crystal & system & theory & remark & forward activation barrier from the adsorbed reactant [eV] \\
\hline
reaction Si$_{2}$H$_{6}$* → SiH$_{3}$SiH$_{2}$* + H* on Rh(211) precovered with 1.7 hfac per nm² & 1.78 nm² cell, hfac: hexafluoroacetylacetonate & optB88-vdW//rev-vdW-DF2 & the same calculation in rev-vdW-DF2 missed its lab check on clean surfaces' barriers; an adsorbed state may be short-lived; only a state on top of the layer, and a chemisorbed one may have been missed; it may split as it lands; the layer has a lower arrangement that the search missed; the search may have missed a lower arrangement of the layer; the saddle is mainly another motion than the bond's breaking & 0.21 \\